1. MeOH adsorbed on Ru(0001), with a quarter layer of O in hcp hollows (2×2), not dissociated, surface concentration 0.99E14 cm-2: RPBE closest bonding distance of adsorbate O to surface Ru 2.36 Å